Computed values

Ba2Bi5As (space group Cm) / r²SCAN / average distance d_avg from As to the 2 nearest atoms 2.774 Å / average distance d_avg from Bi to the 2 nearest atoms 2.968 Å
Ba₄Cd₂AsP₃ (space group Cm) / HSE / average distance d_avg from As to the 2 nearest atoms 2.763 Å / average distance d_avg from P to the 2 nearest atoms 2.687 Å
Cu4P4As7N (space group P1) / r²SCAN / average distance d_avg from As to the 2 nearest atoms 2.323 Å